Simulation summary

We ran r²SCAN on HSE06 geometries on Ir on Sn's site in rutile SnO2 (P42/mnm) (charge +1, spin 1, about D2h symmetry, nucleus: Sn with 6 O at 2.06 to 2.12 Å, 3.73 Å from the atom with the most spin, mean of 4 alike) (remark: the isotropic part lacks core polarization) and found that its isotropic ¹¹⁹Sn hyperfine coupling a is 18.6 MHz and its axial ¹¹⁹Sn hyperfine coupling b (A∥ = a + 2b) is 0.43 MHz.